Calculated properties

Task: estimate the r2SCAN+rVV10 result for La6GeAs2Se3 (C2/m).
Answer: electrons per atom (filled shells, La 5d) 2.0, electrons per atom (filled shells, La 4f) 0.2, band centre from the Fermi level (filled shells, La 4f) -2.19 eV, electrons per atom (filled shells, Ge 4s) 1.3, band centre from the Fermi level (filled shells, Ge 4s) -7.61 eV and electrons per atom (filled shells, Ge 4p) 3.0

Q: What does r2SCAN+U give for nickel aluminum iridium oxide (NiAlIrO6) (P-31c)?
A: The elastic constant (C11) is 339 GPa, the elastic constant (C12) is 131 GPa, the elastic constant (C13) is 89.6 GPa, the elastic constant (C33) is 204 GPa, the elastic constant (C44) is 84.5 GPa and the elastic constant (C15) is -10.9 GPa.

Task: estimate the r²SCAN result for gadolinium bismuth oxide (Gd6BiO12) (R-3).
Answer: mean Bader basin volume (Gd) 14.5 Å³, mean Bader basin volume (Bi) 13.0 Å³ and mean Bader basin volume (O) 14.6 Å³

Q: What does r2SCAN shifted to the HSE06 gap give for intermetallic Cs2MgSn (Cmcm)?
A: The refractive index at long wavelengths is 3.09, the electronic permittivity is 9.56, the refractive index at 589 nm is 3.63, the birefringence at long wavelengths is 0.571, the birefringence at 589 nm is 1.534 and the onset of direct absorption at 1 per μm is 1.12 eV.

Task: estimate the r2SCAN+rVV10 shifted to the HSE06 gap result for cesium lithium rhodium iodide (Cs2LiRhI6) (P-3m1).
Answer: refractive index at 589 nm (across c) 2.52 and refractive index at 589 nm (along c) 2.34

Task: estimate the r²SCAN result for Rb3K2IO6 (C2/m).
Answer: elastic constant (C46) -2.9 GPa

Task: estimate the r²SCAN result for Pr4O4(AsO4)Br (P42/m).
Answer: nearest neighbours (As–O) 1.68 Å, nearest neighbours (Pr–O) 2.33 Å and nearest neighbours (Pr–Br) 3.40 Å

Q: What does r²SCAN give for Cs2BiC2O6 (C2/m)?
A: The energy above hull is 66 meV/atom, the cohesive energy is 4.86 eV/atom, the density is 4.64 g/cm³ and the formation energy with spin-orbit coupling is -1.572 eV/atom.

Task: estimate the r²SCAN result for yttrium iridium phosphide (YIr3P2) (C2/m).
Answer: reflectance (450 nm) 47 %, reflectance (550 nm) 48 %, reflectance (633 nm) 46 % and reflectance (650 nm) 47 %

Q: What does r²SCAN give for Pb2TmSbO6 (C2/m)?
A: The distance to the next valence band is 0.38 eV.

Task: estimate the r²SCAN result for sillenite AlBi12O20.
Answer: permittivity at 633 nm (ε1) 5.5 and permittivity at 633 nm (ε2) 0.42

Q: What does r²SCAN give for hafnium silicide (Hf2Si) (P6_3/mmc)?
A: The electrons per atom (filled shells, Hf 5d) is 3.2, the band centre from the Fermi level (filled shells, Hf 5d) is -2.21 eV, the electrons per atom (filled shells, Si 3p) is 2.9 and the band centre from the Fermi level (filled shells, Si 3p) is -3.47 eV.